Calculated properties

Within r²SCAN+rVV10, the etch step (*O)3Si(NH2) + HCl(g) → (*O)2SiCl(NH2) + *OH (HCl breaking the Si-O back bond) on α-cristobalite SiO₂(101) at a single-silanol coverage of 4.9 groups/nm² (1.63 nm² cell) (remark: so low a frequency is only rough) is found to have a ν_imag(TS) (lower bound) of 69 cm⁻¹.